Simulation summary

compound; space group; system; method; remark; result
perovskite-type PbTiO₃; -; (110) film, -2% epitaxial strain, Pm phase, pseudocubic setting a ≤ b; r2SCAN+rVV10; "not checked against measurements; the cell is polar, so this may be a frozen ferroelectric's response"; ionic polarization from formal charges 48.6 μC/cm²
transition state in the aqueous cleavage of the Si-H bond of Si(GeH3)3-H (a cluster model of SiGe) by HF with H3O⁺; -; "3 further explicit waters, etchant at 1 mol/L, its parts already together, direct path with no adduct; at this point: Si-F forms, Si-H breaks and 3 H transfers"; ωB97M-V/SMD//B3LYP-D4; -; "Si-H Wiberg bond order (bond to the leaving group) 0.43; intrinsic atomic orbital charge on the central Si 0.45 e; intrinsic atomic orbital charge on the leaving H -0.25 e; Si-F Wiberg bond order (forming bond) 0.34"
bare Ir(111); -; ordered monolayer of the carboxylic acid C13H10O2 (R-COOH → RCOO* + ½ H2, R = biphenyl-4-yl), 5.24 molecules per nm², 2 per cell; r2SCAN+rVV10 on rev-vdW-DF2 geometries; not checked against measurements; work function of the uncoated surface 5.65 eV
hydroxylated β-Ga2O3(010), with 5.8 terminal OH and 5.8 bridging OH per nm²; -; "Cl atom (in AlCl2; bonded to Al, and to Ga of the surface; accepting an H bond from O) of the adsorbed product of the step O-H* + AlCl3 → O-AlCl2* + HCl, coverage 0.73 per nm²"; r2SCAN on r2SCAN+rVV10 geometries; the product may have lower forms; "Bader charge of Cl (ground state) -0.76 e; Bader charge of Cl (with the core hole, counting its charge) -0.01 e; adsorbate's gain of Bader electrons with the core hole (which overstates the charge transfer) 0.21"
Nb (niobium); Im3̄m; isolated [110] wire in vacuum, 1.54 nm in diameter,, 48 atoms per unit cell; DFT-r2SCAN; -; "share of the bulk's bonds lost in the ideal cut (bonds of up to 3.45 Å) 20 %; share of undercoordinated atoms in the ideal cut 58 %"
pre-reactive complex in the gas-phase reaction of SnCl₄ with (CH₃)₃CNH₂ forming Sn((CH₃)₃CNH)Cl₃ and HCl; -; S = 0; PW6B95-D3(BJ)//ωB97X-D3(BJ); not checked against measurements; enthalpy at 298 K relative to the separated reactants -63.1 kJ/mol
bare Mo(110); -; "surface Mo atom (bonded to H and 10 Mo, and to C and Pt of the adsorbate; 0.1 Å above the adsorbate-free surface's top heavy atom; one of 2 alike) beside intact adsorbed Pt(MeCp)Me3, coverage 0.89 per nm²"; r2SCAN on r2SCAN+rVV10 geometries; partly dissociated, with a bond stretched by over 18%; "Bader charge of Mo (ground state) 0.21 e; Bader charge of Mo (with the core hole, counting its charge) -0.23 e"
the reaction H2* → 2 H* on Al-terminated Al3Ta(110) precovered with 21.5 H per nm²; -; 1.4 nm² cell; rev-vdW-DF2; "this method missed its lab check on clean surfaces' barriers; the barrier may be too high, as the path starts above the reactants' lowest state; the layer rearranges into a higher form than its reference, and a lower one may exist; the layer is metastable"; "activation barrier from the adsorbed reactant 1.36 eV; energy of the transition state relative to the gas-phase reactant 1.27 eV; energy of the transition state less that on the clean surface, both relative to the gas 0.33 eV"